V2AlC in P63/mmc, interstitial N, under 1 bar each of NH3 and H2, if no compound forms by DFT-r2SCAN (remark: not checked against measurements; beyond the dilute limit, so only a formal value) -> log10 of the nitrogen solubility (atoms per host atom) at 100 °C 2.1, log10 of the nitrogen solubility (atoms per host atom) at 400 °C 1.4, log10 of the nitrogen solubility (atoms per host atom) at 800 °C 1.3
cubic RuTi in Pm-3m, N_i center, under 1 bar each of NH3 and H2, if no compound forms by RPBE on rescaled r2SCAN geometries (remark: not checked against measurements; beyond the dilute limit, so only a formal value) -> log10 of the nitrogen solubility (atoms per host atom) at 800 °C -1.6